When BeSeO4 (P3121) is calculated with Boltzmann equation in r2SCAN+rVV10, the wave-like tunneling fraction of the lattice thermal conductivity at 300 K from the Boltzmann transport equation with r2SCAN is 5.62 %, the κL anisotropy (max/min) at 300 K from the r²SCAN phonon BTE is 1.88, the lattice contribution to the thermal conductivity along the least conducting axis at 300 K, calculated by solving the BTE with the r²SCAN functional is 5.15 W/(m K), the mean relative phonon linewidth at 300 K (BTE, r2SCAN) is 1.49 % and the r²SCAN+rVV10 κl,avg at T = 300 K is 6.7 W/(m K).
We ran r²SCAN on 12H AlON polytypoid (Al₆O₃N₄) (No. 194) and found that its ΔEf is -2.19 eV per atom.